First-principles data

ceria (cerium(IV) oxide), under uniaxial strain of +1% in the [110] direction by PET-OMat-S (machine-learned potential) => frequency of the lowest Γ-point optical mode (negative values denote imaginary frequencies) 255.7 1/cm